Simulation summary

Crystal	Case	Method	Remark	Result
dissociation of adsorbed AlCl₂F into AlCl₂* and F* on Al-terminated Ni₂Al₃(10-11)	-	rev-vdW-DF2	this method puts whole depositions too far uphill	reaction energy E_rxn, non-interacting separate adsorbates 0.32 eV
reaction CNH* → NH* + C* on Al/Cu-terminated θ-CuAl₂(101)	-	RPBE//rev-vdW-DF2	not checked against measurements; the surface itself rearranges	reaction energy E_rxn, non-interacting separate adsorbates -0.71 eV
reaction Ti(N(CH3)2)Cl* → TiCl* + N(CH3)2* on Si/Ti-terminated Ti5Si3(0001)	-	optB88-vdW//rev-vdW-DF2	this method puts whole depositions too far uphill; the program warned about an electronic state	reaction energy E_rxn, non-interacting separate adsorbates 0.03 eV
reaction CH₂CH* + O* → CH₂C* + OH* on the Rh(100) surface	-	rev-vdW-DF2	not checked against measurements	reaction energy E_rxn, non-interacting separate adsorbates -0.38 eV
Co(PF₃)_ads → Co_ads + PF₃_ads on Co/Si-terminated CoSi₂(110)	-	RPBE//rev-vdW-DF2	this method puts whole depositions too far uphill	reaction energy E_rxn, non-interacting separate adsorbates -0.26 eV
dissociation of adsorbed SiHI₂ into SiI₂* and H* on Si-terminated Mo₅Si₃(110)	-	rev-vdW-DF2	not checked against measurements	reaction energy E_rxn, non-interacting separate adsorbates -0.18 eV
MgF₂(110) facet	ligand transfer F* + AlCl3 → Cl* + AlFCl2, which hands Cl to a top Mg atom (originally bonded to 5 F), cell area 1.58 nm²	rev-vdW-DF2//r²SCAN+rVV10	not checked against measurements; the ligand ends on another atom	reaction energy from the separated reactants to the separated products 0.17 eV
otherwise hydrogen-covered, 2×1-reconstructed (001) surface of silicon	reaction Ga(CH3)2* + H* → GaCH3* + CH4(g) (elimination from an adsorbed fragment; the group's CH3 leaves with the other site's H, and its Ga atom bonds to that site) at neighbouring atoms of two dimers in one row (Si-Ga(CH3)2 and Si-H), simulation cell of area 2.36 nm²	r²SCAN+rVV10	not checked against measurements	reaction energy to the separated products 0.39 eV; energy of reaction to the adsorbed products, without desorption 0.25 eV; ΔE for desorption of the volatile product 0.14 eV
cleavage of CHNH₂* into CNH₂* and H* on Al/Cu-terminated η2-CuAl(001) (setting with b shortest and a longest)	-	rev-vdW-DF2	not checked against measurements	reaction energy E_rxn, non-interacting separate adsorbates 0.95 eV
reaction CH₃CH₂CH₂* → CH₃CHCH₂* + H* on Al-terminated D023-ZrAl₃(110)	-	optB88-vdW//rev-vdW-DF2	not checked against measurements	reaction energy E_rxn, non-interacting separate adsorbates 0.09 eV
α-cristobalite SiO₂(101) at a hydroxyl coverage of 4.9 nm⁻² (one OH per silanol Si)	reaction Al-O-H* + SiMe3(NMe2) → Al-O-SiMe3* + HNMe2 (next cycle's ligand exchange; following O-H* + AlMe3 → O-AlMe2* + CH4 and then O-AlMe2* + H2O → O-AlMe(OH)* + CH4 and then O-AlMe(OH)* + H2O → O-Al(OH)2* + CH4; the grafted Al is bonded to one O and one OH of the surface), simulation cell of area 1.63 nm²	HSE06-D3(BJ)//r²SCAN+rVV10	not checked against measurements; the starting surface has a lower form	reaction energy from separated reactants to separated products -0.90 eV; energy of reaction ΔEr at the most favourable site studied (reactants and products both separated) -1.02 eV; ΔE (separated reactants → adsorbed products, before desorption) -1.11 eV; ΔE for desorption of the volatile product 0.21 eV
GaN(10-10) with each topmost Ga capped by one NH₂ and each topmost N by one H	etch step *Ga + *NH2 + HCl(g) → *Ga-Cl + NH3(g) (HCl turning NH2 into NH3; once the site has reacted with 1 HCl), in-plane cell area of 0.99 nm²	r²SCAN+rVV10	not checked against measurements; includes the relief of any strain from the step before; other bonds change too	reaction energy from separated reactants to separated products -0.47 eV
ScF₃(100) surface at its five-coordinated site	ligand transfer F* + BCl3 → Cl* + BFCl2, which hands Cl to a top Sc atom (originally bonded to 5 F; already with 1 Cl in place of as many F), cell area 1.62 nm²	RPBE//r²SCAN+rVV10	not checked against measurements; other bonds change too; the product has a lower form	reaction energy from the separated reactants to the separated products 0.42 eV; desorption energy of the gaseous reaction product -0.45 eV
PSG with a 1:8 P:Si atomic ratio (modeled as Si₃₂P₄O₇₄)	reaction P-O + H2S → P-SH + H-O of one molecule with one P-O bond, one selected 1.59 Å bond with a low TS and a low product, the attacked P bonded to 4 O, the leaving O bonded to 1 P and 1 Si at 136° to the bond	rev-vdW-DF2 on r²SCAN+rVV10 geometries	the same calculation in r2SCAN+rVV10 missed its lab check on reaction energies; the glass is a bond-switching model	ΔEr with respect to the isolated gas molecule and the empty glass host (exothermic if < 0) -0.18 eV
cyclo[C(CH₃)(SiCl)CHCHCHCH](ads) → MeCp(ads) + SiCl(ads) on ZrSi₂(021) with Si termination (c < a < b setting)	-	rev-vdW-DF2	not checked against measurements	reaction energy E_rxn, non-interacting separate adsorbates -0.81 eV
H-transfer step from adsorbed CH₃NCH to the Ni(111) surface, CH₃NCH* → CH₃NC* + H*	-	RPBE//rev-vdW-DF2	not checked against measurements	reaction energy E_rxn, non-interacting separate adsorbates -0.41 eV
reaction cyclo[CCCHCHCHCH]* → CHCHCHCCCH* on Si-terminated hexagonal MoSi2(10-11)	-	rev-vdW-DF2	not checked against measurements	reaction energy E_rxn, non-interacting separate adsorbates 0.66 eV
decomposition of adsorbed MoOBr to adsorbed MoBr and adsorbed O on silicon-terminated Mo₃Si(110) with 17.7 preadsorbed silicon atoms per square nanometer	A = 1.35 nm²	optB88-vdW//rev-vdW-DF2	this method puts whole depositions too far uphill; the surface itself rearranges; an adsorbed state may be short-lived; the search may have missed a lower arrangement of the layer	reaction energy E_rxn, non-interacting separate adsorbates -0.90 eV
N₂H₄(ads) → NH₂NH(ads) + H(ads) on Ru(0001) at a PF₃ precoverage of 2.9 nm⁻²	A = 1.02 nm²	RPBE//rev-vdW-DF2	not checked against measurements	reaction energy E_rxn, non-interacting separate adsorbates -0.46 eV
the reaction Ni(tmeda)Cl2* → NiCl2* + tmeda* on Ni/Si-terminated NiSi(010) (axes b < a < c)	tmeda: tetramethylethylenediamine	rev-vdW-DF2	this method puts whole depositions too far uphill	reaction energy E_rxn, non-interacting separate adsorbates -0.34 eV
SiHCl₂–H bond-breaking step SiH₂Cl₂* → SiHCl₂* + H* on Si-terminated t-WSi₂(112) with 4.0 N(CH₃)₂ nm⁻² preadsorbed	A = 1.24 nm²	r²SCAN+rVV10//rev-vdW-DF2	not checked against measurements	reaction energy E_rxn, non-interacting separate adsorbates -0.66 eV
CH₂CCH₂* → CH₂CCH* + H* on Hf/N-terminated HfN(100)	-	r²SCAN+rVV10//rev-vdW-DF2	not checked against measurements	reaction energy E_rxn, non-interacting separate adsorbates 0.17 eV
the reaction CH3C(O)2CHC(CH3)O* → acac* + O* on Pt(111)	acac: acetylacetonate	optB88-vdW//rev-vdW-DF2	not checked against measurements	reaction energy E_rxn, non-interacting separate adsorbates -0.21 eV
the reaction chd* → cyclo[CH2CHCHCHCHCH]* + H* on Ir(100)	chd: 1,3-cyclohexadiene	optB88-vdW//rev-vdW-DF2	not checked against measurements	reaction energy E_rxn, non-interacting separate adsorbates -0.86 eV
the reaction CCOH* → CCO* + H* on Al/Ru-terminated RuAl(110)	-	RPBE//rev-vdW-DF2	not checked against measurements	reaction energy E_rxn, non-interacting separate adsorbates -0.78 eV
elementary step SiH₄* → SiH₃* + H* on I-covered Mo(110) with 6.2 preadsorbed I atoms per nm²	A = 1.12 nm²	RPBE//rev-vdW-DF2	not checked against measurements; the layer rearranges into a higher form than its reference, and a lower one may exist; it may split as it lands; an adsorbed state may be short-lived	reaction energy E_rxn, non-interacting separate adsorbates -0.93 eV
the reaction Al(CH3CH(CH2)CH3)* + H* → Al* + CH3CH(CH3)CH3* on Al-terminated NiAl(100)	-	RPBE//rev-vdW-DF2	this method puts whole depositions too far uphill	reaction energy E_rxn, non-interacting separate adsorbates 0.35 eV
otherwise clean GaP(001)-2×4 with mixed dimers	reaction AsH3(g) + Cl* → AsH2* + HCl(g) (exchange with a surface group; the molecule's H atom bonds to the surface group's Cl atom, and the rest of the molecule stays on the surface) at a surface Ga atom, a neighbouring P bears H, 2.36 nm² cell	r²SCAN+rVV10	not checked against measurements	reaction energy from separated reactants to separated products 0.56 eV; ΔE (separated reactants → adsorbed products, before desorption) 0.22 eV; ΔE for desorption of the volatile product 0.34 eV
bromine loss from adsorbed SiBrCH₃ (SiBrCH₃* → SiCH₃* + Br*) on the Si/Ti-terminated C54-TiSi₂(131) slab with bulk axes a < b < c	-	rev-vdW-DF2	not checked against measurements	reaction energy E_rxn, non-interacting separate adsorbates -0.96 eV
porous carbon-doped oxide (SiCOH) with a methyl-to-silicon ratio of 2:3 (Si₂₇C₁₈O₄₅H₅₄ supercell)	reaction Si-CH3 + CH3OH → Si-OCH3 + CH4 of one molecule with one Si-CH3 bond, one bond selected for low E_product, r = 1.85 Å, θ(Si–C–X) = 111°/111°/112°, nearest neighbors of attacked Si: 3 O and 1 C, of leaving C: 3 H and 1 Si	rev-vdW-DF2 on r²SCAN+rVV10 geometries	the same calculation in r2SCAN+rVV10 missed its lab check on reaction energies; the glass is a bond-switching model	energy change on reaction (starting from the free gas and the empty glass, by-product lost to the gas phase, negative if energetically favoured) -1.18 eV
CoCl2(10-14)	ligand transfer Cl* + Al(CH3)3 → CH3* + AlCl(CH3)2, which hands CH3 to a top Co atom (originally bonded to 5 Cl), 1.49 nm² cell	RPBE//r²SCAN+rVV10	not checked against measurements; its electronic state is in doubt	reaction energy before product desorption, relative to the separated reactants 0.09 eV; desorption energy of the gaseous reaction product 0.38 eV
otherwise hydrogen-covered diamond (111) surface	reaction Br* + H* → HBr(g) (recombinative desorption) at two neighbouring top atoms (C-Br and C-H), simulation cell of area 0.88 nm²	HSE06-D3(BJ)//r²SCAN+rVV10	not checked against measurements; a structure isn't fully relaxed	reaction energy to the separated products 3.80 eV